| Crystal | Symmetry | Case | Functional | Result |
|---|---|---|---|---|
| B1 cadmium oxide | - | Hg replacing Cd (Hg_Cd), site fraction 1/16 | DFT (PBEsol) | substitution energy 1.75 eV |
| Pb3SnS4 | #123 | - | revPBE | calculated energy separation between the highest filled and lowest empty states 0.000 eV |
| SnGeSi4 | #2 | - | HSE06 hybrid DFT | calculated E_gap 0.98 eV |
| ordered Al0.5In0.5P0.5As0.25Sb0.25 | #25 | - | PET-OMat-S (machine-learned potential) | formation enthalpy -0.29 eV/atom |